Formula	Space group	System	Method	Remark	Result
hexagonal gallium(II) sulfide	-	molybdenum substituting for sulfur (MoS), 1 out of 16	rVV10	-	net magnetic moment of the simulation cell (spin only) 4 μB; largest single-site spin moment (m_max) 2.863 μB
rhombohedral PbBrI	R3̄m	tellurium substituting for iodine (TeI), 1 out of 8	rVV10	-	net magnetic moment of the simulation cell (spin only) 0.979 μB; largest single-site spin moment (m_max) 0.345 μB
CuZnP2O7	C2	neutral Cu interstitial, 33-atom cell	AM05	-	net magnetic moment of the simulation cell (spin only) 2 μB; largest single-site spin moment (m_max) 0.450 μB
In6Ga2TeSe7	-	neutral Ga-on-Se antisite (site 4 of 7) in a sheet, 32-atom cell	DFT (r2SCAN)	doubtful	net magnetic moment of the simulation cell (spin only) 0.333 μB; largest single-site spin moment (m_max) 0.057 μB
rhombohedral MoLi₂NaF₆	R3̄	bromine substituting for fluorine (BrF), 1 out of 24	r2SCAN+D3(BJ)	-	net magnetic moment of the simulation cell (spin only) 12 μB; largest single-site spin moment (m_max) 1.969 μB
trigonal SnHf₂SSe₅	P3m1	neutral selenium vacancy (VSe) (site 2 of 5), 36-atom simulation cell	r2SCAN+rVV10	doubtful: the moment doesn't fit the electron count, so bands are partly filled on this k-mesh	net magnetic moment of the simulation cell (spin only) 1.298 μB; largest single-site spin moment (m_max) 0.199 μB
rhombohedral RhScSr₃O₆	R3̄c	manganese substituting for rhodium (MnRh), 1 out of 4	DFT-PBEsol	-	net magnetic moment of the simulation cell (spin only) 4 μB; largest single-site spin moment (m_max) 3.224 μB
2H-BaNiO3	P63/mmc	Lu substituting for Ba, 1 in 6	r2SCAN+rVV10	-	net magnetic moment of the simulation cell (spin only) 1 μB; largest single-site spin moment (m_max) 0.819 μB
fluorite calcium fluoride	-	copper substituting for calcium (CuCa), 1 out of 8	vdW-DF2	-	net magnetic moment of the simulation cell (spin only) 1 μB; largest single-site spin moment (m_max) 0.724 μB
cubic BaZrO3	Pm-3m	W substituting for Zr, 1 in 8	DFT (r2SCAN)	-	net magnetic moment of the simulation cell (spin only) 2 μB
delafossite CuScO₂	R3̄m	gadolinium substituting for scandium (GdSc), 1 out of 7	DFT (r2SCAN)	-	net magnetic moment of the simulation cell (spin only) 7 μB; largest single-site spin moment (m_max) 6.898 μB
Cd3AsCl2Br	Pm	neutral Cl vacancy (2-fold site), 28-atom cell	DFT (LDA)	doubtful: a missing or small moment may come from starting with too little spin, or none	net magnetic moment of the simulation cell (spin only) 0.000 μB; largest single-site spin moment (m_max) 0.000 μB